compound  space group  theory  result
Ga3Bi  P4mm  r2SCAN meta-GGA  field gradient Vzz (Bi) 3.43 ×10²¹ V/m²; field gradient's asymmetry (Bi) 0.00; quadrupole coupling size (Bi) 35.0 MHz; highest NQR line (Bi) 5.83 MHz
Hf2Nb4C3P3  C2/c  r2SCAN meta-GGA  field gradient Vzz (Hf) -6.67 ×10²¹ V/m²; field gradient's asymmetry (Hf) 0.20; quadrupole coupling size (Hf) 543 MHz; highest NQR line (Hf) 116 MHz
BaCaCu2Zn2  P-3m1  r2SCAN meta-GGA  field gradient Vzz (Ba) -10.9 ×10²¹ V/m²; field gradient's asymmetry (Ba) 0.00; quadrupole coupling size (Ba) 62.4 MHz; highest NQR line (Ba) 31.2 MHz; field gradient Vzz (Ca) 0.18 ×10²¹ V/m²; field gradient's asymmetry (Ca) 0.00
CaFe2In3  Cmcm  r2SCAN meta-GGA  field gradient Vzz (Ca) -3.12 ×10²¹ V/m²; field gradient's asymmetry (Ca) 0.28; quadrupole coupling size (Ca) 3.08 MHz; highest NQR line (Ca) 0.654 MHz; field gradient Vzz (Fe) -5.51 ×10²¹ V/m²; field gradient's asymmetry (Fe) 0.05
LaEuAu2  P21/m  r2SCAN meta-GGA  field gradient Vzz (La) 7.26 ×10²¹ V/m²; field gradient's asymmetry (La) 0.22; quadrupole coupling size (La) 36.2 MHz; highest NQR line (La) 7.71 MHz; field gradient Vzz (Eu) 7.37 ×10²¹ V/m²; field gradient's asymmetry (Eu) 0.74
Mg4ZnO4(OH)2  P-3m1  r²SCAN+rVV10  field gradient Vzz (Zn) -0.16 ×10²¹ V/m²; field gradient's asymmetry (Zn) 0.00; quadrupole coupling size (Zn) 0.471 MHz; highest NQR line (Zn) 0.141 MHz; field gradient Vzz (H) 4.62 ×10²¹ V/m²; field gradient's asymmetry (H) 0.00
CrUMoO6  P-31c  r²SCAN+U  field gradient Vzz (Cr) -0.49 ×10²¹ V/m²; field gradient's asymmetry (Cr) 0.00; quadrupole coupling size (Cr) 1.79 MHz; highest NQR line (Cr) 0.893 MHz; field gradient Vzz (Mo) 0.66 ×10²¹ V/m²; field gradient's asymmetry (Mo) 0.00
Na3TlCl6  P-31c  r²SCAN+rVV10  field gradient Vzz (Tl) -2.95 ×10²¹ V/m²; field gradient's asymmetry (Tl) 0.00; field gradient Vzz (Cl) 12.1 ×10²¹ V/m²; field gradient's asymmetry (Cl) 0.18; quadrupole coupling size (Cl) 24.0 MHz; highest NQR line (Cl) 12.1 MHz
Tl2NiO4  Ima2  r²SCAN+U  field gradient Vzz (Ni) -4.86 ×10²¹ V/m²; field gradient's asymmetry (Ni) 0.05; quadrupole coupling size (Ni) 19.0 MHz; highest NQR line (Ni) 9.53 MHz
Sc2Ag12Al7  P-3  r2SCAN meta-GGA  field gradient Vzz (Sc) -1.93 ×10²¹ V/m²; field gradient's asymmetry (Sc) 0.00; quadrupole coupling size (Sc) 10.3 MHz; highest NQR line (Sc) 2.20 MHz
La6MgGe2Se14  P3  r²SCAN+rVV10  field gradient Vzz (Mg) 0.18 ×10²¹ V/m²; field gradient's asymmetry (Mg) 0.00; quadrupole coupling size (Mg) 0.865 MHz; highest NQR line (Mg) 0.259 MHz
diphosphorus trisulfide  Pmn2_1  r²SCAN+rVV10  field gradient Vzz (P) -11.1 ×10²¹ V/m²; field gradient's asymmetry (P) 0.05
C24H22K2O12P4  P-1  r²SCAN+rVV10  field gradient Vzz (K) -1.96 ×10²¹ V/m²; field gradient's asymmetry (K) 0.91; quadrupole coupling size (K) 2.86 MHz; highest NQR line (K) 1.62 MHz
Ba4In2N  I4_1/amd  r2SCAN meta-GGA  field gradient Vzz (In) -5.92 ×10²¹ V/m²; field gradient's asymmetry (In) 0.53; quadrupole coupling size (In) 111 MHz; highest NQR line (In) 18.0 MHz; field gradient Vzz (N) -0.81 ×10²¹ V/m²; field gradient's asymmetry (N) 0.00
RaTi(AsO4)2  C2/m  r2SCAN meta-GGA  field gradient Vzz (As) -6.02 ×10²¹ V/m²; field gradient's asymmetry (As) 0.05; quadrupole coupling size (As) 45.2 MHz; highest NQR line (As) 22.6 MHz
LaAg5Al2  Immm  r2SCAN meta-GGA  field gradient Vzz (La) -9.52 ×10²¹ V/m²; field gradient's asymmetry (La) 0.27; quadrupole coupling size (La) 47.4 MHz; highest NQR line (La) 10.1 MHz; field gradient Vzz (Al) -1.53 ×10²¹ V/m²; field gradient's asymmetry (Al) 0.76
Sc2Fe3Co  R-3m  r2SCAN meta-GGA  field gradient Vzz (Co) -5.48 ×10²¹ V/m²; field gradient's asymmetry (Co) 0.00; quadrupole coupling size (Co) 55.7 MHz; highest NQR line (Co) 11.9 MHz
Rb4U3O8(AsO4)2  P2_1/m  r2SCAN meta-GGA  field gradient Vzz (As) -7.96 ×10²¹ V/m²; field gradient's asymmetry (As) 0.83; quadrupole coupling size (As) 59.8 MHz; highest NQR line (As) 33.2 MHz
CdBiSb  C2/m  r²SCAN+rVV10  field gradient Vzz (Sb) 3.51 ×10²¹ V/m²; field gradient's asymmetry (Sb) 0.92; quadrupole coupling size (Sb) 46.1 MHz; highest NQR line (Sb) 12.4 MHz
K2TcI2Br4  C2/m  r²SCAN+rVV10  field gradient Vzz (Br) 31.0 ×10²¹ V/m²; field gradient's asymmetry (Br) 0.02; quadrupole coupling size (Br) 231 MHz; highest NQR line (Br) 116 MHz
Ag6MgS4  P4_2/nmc  r2SCAN meta-GGA  field gradient Vzz (Mg) 0.51 ×10²¹ V/m²; field gradient's asymmetry (Mg) 0.00; quadrupole coupling size (Mg) 2.44 MHz; highest NQR line (Mg) 0.732 MHz; field gradient Vzz (S) 3.29 ×10²¹ V/m²; field gradient's asymmetry (S) 0.44
NbV2W3  C2/m  r2SCAN meta-GGA  field gradient Vzz (Nb) -1.39 ×10²¹ V/m²; field gradient's asymmetry (Nb) 0.70; quadrupole coupling size (Nb) 10.7 MHz; highest NQR line (Nb) 1.71 MHz
Ca2PdPt3Sn4  P-4m2  r2SCAN meta-GGA  field gradient Vzz (Ca) 0.59 ×10²¹ V/m²; field gradient's asymmetry (Ca) 0.43; quadrupole coupling size (Ca) 0.578 MHz; highest NQR line (Ca) 0.121 MHz; field gradient Vzz (Pd) 4.37 ×10²¹ V/m²; field gradient's asymmetry (Pd) 0.00
BaLaMg2Ru  P4/mmm  r2SCAN meta-GGA  field gradient Vzz (Ru) 17.3 ×10²¹ V/m²; field gradient's asymmetry (Ru) 0.00; quadrupole coupling size (Ru) 192 MHz; highest NQR line (Ru) 57.7 MHz